Calculated properties

Formula & Symmetry & System & measured & Theory & Remark & Result \\
\hline
ZrNbC (zirconium niobium carbide) & P$\bar{3}$m1, #164 & 4/4 superlattice & - & r²SCAN & - & DOS near E$_F$ (about ±0.4 eV) 0.648 states/eV per atom \\
W-Cr compound W$_4$Cr & R$\bar{3}$m, #166 & - & - & vdW-DF-cx & - & DOS near E$_F$ (about ±0.4 eV) 0.608 states/eV per atom \\
CrMnAsP & Pm, #6 & 1/1 superlattice & - & HSE & doubtful: it relaxed to a cell whose proportions differ from the given one's by over 8% & DOS near E$_F$ (about ±0.4 eV) 0.234 states/eV per atom; spin polarization around the Fermi energy 65.51 %; maximum site-projected spin moment 4.126 Bohr magnetons \\
CoPdNi$_6$Ge$_4$ (cobalt palladium nickel germanide) & P4mm, #99 & 1/1 superlattice & - & EV93 & - & DOS near E$_F$ (about ±0.4 eV) 0.478 states/eV per atom \\
Ti2MoRu4Ag & P4/mmm & - & - & LDA & - & DOS near E$_F$ (about ±0.4 eV) 0.685 states/eV per atom \\
Pt-Co-Cu compound Pt$_2$Co$_3$Cu$_3$ & R$\bar{3}$m, #166 & 2/2 superlattice & - & r²SCAN & - & DOS near E$_F$ (about ±0.4 eV) 0.639 states/eV per atom; spin polarization around the Fermi energy -55.54 %; maximum site-projected spin moment 2.014 Bohr magnetons \\
BaCa$_2$Zn$_2$CdIn & R3m, #160 & 1/1 superlattice & - & HSE & - & DOS near E$_F$ (about ±0.4 eV) 0.518 states/eV per atom \\
PuIr$_3$B$_2$ (plutonium iridium boride) & P6/mmm, #191 & - & - & GGA-PBEsol & - & DOS near E$_F$ (about ±0.4 eV) 1.006 states/eV per atom; spin polarization around the Fermi energy 79.66 %; maximum site-projected spin moment 4.799 Bohr magnetons \\
Sc-Ni-Zn-Au compound Sc$_2$Ni$_8$ZnAu & P$\bar{4}$m2, #115 & 2/2 superlattice & - & r²SCAN & - & DOS near E$_F$ (about ±0.4 eV) 0.832 states/eV per atom \\
Ag-Cu-In compound AgCuIn$_2$ & P$\bar{6}$m2, #187 & - & - & HSE12 & - & DOS near E$_F$ (about ±0.4 eV) 0.269 states/eV per atom \\
Mg-Ag-In compound Mg$_2$Ag$_3$In & P$\bar{3}$m1, #164 & - & - & r²SCAN & - & DOS near E$_F$ (about ±0.4 eV) 0.214 states/eV per atom \\
Nb2SeS & Pmm2 & 3 + 3 superlattice & - & r²SCAN & - & DOS near E$_F$ (about ±0.4 eV) 0.614 states/eV per atom \\
In-Sn compound InSn & P$\bar{6}$m2, #187 & 1/1 superlattice & - & TPSS & - & DOS near E$_F$ (about ±0.4 eV) 0.538 states/eV per atom \\
CuAuS2F2 & P2/c & 2 + 2 superlattice & - & HISS+SOC & - & DOS near E$_F$ (about ±0.4 eV) 0.212 states/eV per atom \\
hcp Au & P63/mmc & - & Au (Fm-3m): shear modulus 27 GPa (approximate value); Au (fcc, Fm-3m): Young's modulus 78 GPa & GGA-PBEsol & - & DOS near E$_F$ (about ±0.4 eV) 0.295 states/eV per atom; polycrystalline shear modulus in the Voigt-Reuss-Hill approximation 29.86 GPa; modulus of elasticity (Hill average) 84.69 GPa; elastic stiffness constant C$_{11}$ 223.6 GPa; elastic stiffness constant C$_{12}$ 167.0 GPa; elastic stiffness constant C$_{13}$ 136.8 GPa \\
CdHgSn2Se2 & Pccm & 1 + 1 superlattice & - & AM05 & doubtful & DOS near E$_F$ (about ±0.4 eV) 0.188 states/eV per atom \\